Measurements on TiO2 (anatase, I41/amd) at ambient pressure find a smallest direct gap of 3.5 eV.
Task: estimate the DFT (PBE) result for TiO$_2$(B) (under an applied pressure of 2 GPa).
Answer: calculated minimum direct band gap 2.973 eV

Task: estimate the DFT (PBE) result for Nb$_2$MnFe intermetallic in P4/mmm (remark: without LO-TO splitting).
Answer: highest phonon wavenumber at q = 0 (without LO–TO splitting) 268 cm-1

Q: What does PBE+U give for sodium cobalt molybdenum oxide (NaCoMo$_2$O$_8$) in P-1?
A: The formation energy is -1.9 eV/atom.

Task: estimate the GW (G0W0 from PBEsol) result for ordered Sc$_{0.5}$In$_{0.25}$Al$_{0.25}$N in P4/mmm.
Answer: calculated minimum direct band gap 1.918 eV